DFT results

formula  case  functional  Bader charge on Mo in the ground state [e]  Mo Bader charge (core-hole state, incl. hole charge) [e]
bare Mo(110)  surface Mo atom (bonded to 10 Mo, and to 2 C of the adsorbate; 0.1 Å above the adsorbate-free surface's top heavy atom) beside intact adsorbed 1,3-dimethylimidazol-2-ylidene, coverage 0.89 per nm²  r2SCAN on r2SCAN+rVV10 geometries  0.23  -0.23